Formula & Case & Theory & Remark & Result \\
\hline
amorphous SiO$_{2}$ with 4.1 OH/nm² & reaction O-H* + Hf(NMe2)4 → O-Hf(NMe2)3* + HNMe2 (Hf(NMe2)4 = tetrakis(dimethylamido)hafnium) at a full inhibitor layer of trimethoxy(propyl)silane (bound by Si(nPr)(OMe)3 + H* → SiC5H13O2* + CH4O; 2.8 per nm²), 1.45 nm² surface unit cell, gas-phase pressure of 10 Pa & transition-state theory on rev-vdW-DF2//r2SCAN+rVV10 & not checked against measurements; from a constrained structure, not a true saddle; one patch of a glass that a learned potential made; the slab has a lower form; with estimated vibrations & lg(r$_{net}$ / s⁻¹) per site, competing pathways excluded, T = 150 °C -31.3; lg(r$_{net}$ / s⁻¹) per site, competing pathways excluded, T = 250 °C -26.4; lg(r$_{net}$ / s⁻¹) per site, competing pathways excluded, T = 350 °C -23.0 \\
amorphous Al2O3 with 7.2 OH per nm² & reaction Si(nPr)Cl3 → Si(nPr)Cl2* + Cl* (Si(nPr)Cl3 = trichloro(propyl)silane), 1.11 nm² cell, gas at 10 Pa & transition-state theory on HSE06-D3(BJ)//r2SCAN+rVV10 & r2SCAN+rVV10 missed its lab check on sticking probabilities; includes a surface proton's move; one patch of a glass that a learned potential made; the product can fall back, so it assumes a further step that takes 1 s; the slab has a lower form; with estimated vibrations & lg(r$_{net}$ / s⁻¹) per site, competing pathways excluded, T = 150 °C -8.5; lg(r$_{net}$ / s⁻¹) per site, competing pathways excluded, T = 250 °C -9.8; lg(r$_{net}$ / s⁻¹) per site, competing pathways excluded, T = 350 °C -10.6; lg(r$_{net}$ / s⁻¹) per site, competing pathways excluded, T = 450 °C -11.3 \\
bare W(110) & reaction Mo(NtBu)2(NMe2)2 → Mo(NtBu)2(NMe2)* + NMe2* (Mo(NtBu)2(NMe2)2 = bis(tert-butylimido)bis(dimethylamido)molybdenum) at a full inhibitor layer of butylphosphonic acid (bound by BuPO3H2 → PC4H10O3* + ½ H2; 5.4 per nm²), less one molecule per cell,, 1.48 nm² cell, gas at 10 Pa & transition-state theory on optB88-vdW//r2SCAN+rVV10 & not checked against measurements; from a constrained structure, not a true saddle; its electronic state is in doubt; the final products' energy is unknown; the inhibitors move aside, over an unknown barrier; the reference layer relaxed to a lower form; with estimated vibrations & lg(r$_{net}$ / s⁻¹) per site, competing pathways excluded, T = 150 °C -106.4; lg(r$_{net}$ / s⁻¹) per site, competing pathways excluded, T = 250 °C -87.3; lg(r$_{net}$ / s⁻¹) per site, competing pathways excluded, T = 350 °C -74.3 \\
amorphous HfO$_{2}$ with 6.7 OH/nm² & reaction OH* + SiMe3(NHSiMe3) → hmds* + H2O (SiMe3(NHSiMe3) = hexamethyldisilazane), 1.19 nm² surface unit cell, gas-phase pressure of 10 Pa & transition-state theory on r2SCAN+rVV10 & this method missed its lab check on sticking probabilities; one patch of a glass that a learned potential made; with estimated vibrations & lg(r$_{net}$ / s⁻¹) per site, competing pathways excluded, T = 150 °C -10.3; lg(r$_{net}$ / s⁻¹) per site, competing pathways excluded, T = 250 °C -8.6; lg(r$_{net}$ / s⁻¹) per site, competing pathways excluded, T = 350 °C -7.5; lg(r$_{net}$ / s⁻¹) per site, competing pathways excluded, T = 450 °C -6.7 \\
amorphous Si3N4 with 4.3 NH2 and 4.3 NH per nm² & reaction N-H* + MoOF4 → N-MoF4(OH)*, 1.16 nm² cell, gas at 10 Pa & transition-state theory on HSE06-D3(BJ)//r2SCAN+rVV10 & r2SCAN+rVV10 missed its lab check on sticking probabilities; a higher saddle may lie on the way; an electron probably moves on adsorption; its edge-sharing tetrahedra may be unusually reactive; one patch of a glass that a learned potential made; the product can fall back, so it assumes a further step that takes 1 s; the saddle may be that of another motion; the slab has a lower form; with estimated vibrations & lg(r$_{net}$ / s⁻¹) per site, competing pathways excluded, T = 150 °C -15.2; lg(r$_{net}$ / s⁻¹) per site, competing pathways excluded, T = 250 °C -12.3; lg(r$_{net}$ / s⁻¹) per site, competing pathways excluded, T = 350 °C -11.2; lg(r$_{net}$ / s⁻¹) per site, competing pathways excluded, T = 450 °C -11.3 \\
bare TiN(100) & reaction Mo(PhEt)2 → Mo(PhEt)* + PhEt* (Mo(PhEt)2 = bis(ethylbenzene)molybdenum) at a full inhibitor layer of butanal (bound by butanal → C4H7O* + ½ H2; 5.6 per nm²), less one molecule per cell,, 1.78 nm² cell, gas at 10 Pa & transition-state theory on optB88-vdW//r2SCAN+rVV10 & not checked against measurements; from a constrained structure, not a true saddle; the final products' energy is unknown; with estimated vibrations & lg(r$_{net}$ / s⁻¹) per site, competing pathways excluded, T = 150 °C -88.4; lg(r$_{net}$ / s⁻¹) per site, competing pathways excluded, T = 250 °C -71.8; lg(r$_{net}$ / s⁻¹) per site, competing pathways excluded, T = 350 °C -60.6 \\
bare Ru(0001) surface & reaction [C6H17N2Si]* + Ru(dmpd)2 → dmpd* + [C6H17N2Si]Ru(dmpd)* (Ru(dmpd)2 = bis(2,4-dimethylpentadienyl)ruthenium) at a full inhibitor layer of bis(dimethylamino)dimethylsilane (bound by SiMe2(NMe2)2 → SiC6H17N2* + ½ H2; 1.9 per nm²), 1.57 nm² surface unit cell, gas-phase pressure of 10 Pa & transition-state theory on rev-vdW-DF2//r2SCAN+rVV10 & not checked against measurements; from a constrained structure, not a true saddle; the final products' energy is unknown; with estimated vibrations & lg(r$_{net}$ / s⁻¹) per site, competing pathways excluded, T = 150 °C -37.2; lg(r$_{net}$ / s⁻¹) per site, competing pathways excluded, T = 250 °C -30.6; lg(r$_{net}$ / s⁻¹) per site, competing pathways excluded, T = 350 °C -26.1 \\
bare Mo(110) & reaction Ru(tmm)(CO)3 → C7H5O3Ru* + H* (by C-H scission; Ru(tmm)(CO)3 = tricarbonyl(trimethylenemethane)ruthenium) at a full inhibitor layer of butylphosphonic acid (bound by BuPO3H2 → PC4H10O3* + ½ H2; 5.9 per nm²), 1.54 nm² cell, gas at 10 Pa & transition-state theory on r2SCAN+rVV10 & not checked against measurements; from a constrained structure, not a true saddle; the final products' energy is unknown; with estimated vibrations & lg(r$_{net}$ / s⁻¹) per site, competing pathways excluded, T = 150 °C -116.3; lg(r$_{net}$ / s⁻¹) per site, competing pathways excluded, T = 250 °C -94.6; lg(r$_{net}$ / s⁻¹) per site, competing pathways excluded, T = 350 °C -79.9 \\